First-principles data

Within r2SCAN, a Lu atom occupying a Hf lattice site in Hf2Si in I4/mcm (1 of 16 replaced) is found to have a substitutional energy of 0.69 eV.